Compound, Symmetry, System, Theory, Remark, Result
Os₂Al₃, "I4/mmm, #139", stoichiometric compound, PBEsol + transition-state theory with r²SCAN vibrations, the same calculation in r2SCAN missed its lab check on diffusion in compounds; a lower path may exist; uses lower magnetic states in which it wasn't relaxed, "Arrhenius activation energy of the c-axis mass-transport diffusion coefficient of complete formula units (not a tracer coefficient) at 300 °C 5.82 eV; log10 Dc of whole formula units (Dc in cm²/s, net transport along c, not tracer) at 100 °C -78.5; log10 Dc of whole formula units (Dc in cm²/s, net transport along c, not tracer) at 300 °C -51.3; log10 Dc of whole formula units (Dc in cm²/s, net transport along c, not tracer) at 400 °C -43.7"
amorphous In-Ga mixed oxide with a molar In-to-Ga ratio of 2:1, -, "O atom (bonded to 1 In and 2 Ga; 2.86 Å from the defect) at interstitial H (charge +1; as a hydroxyl; nearest metals Ga at 2.4 Å, In at 2.7 Å, Ga at 2.8 Å, Ga at 3.0 Å and In at 3.2 Å)", LAK on r²SCAN geometries, such values missed their lab check; a learned potential made the glass, ¹⁷O quadrupole coupling constant (C_Q) 5.37 MHz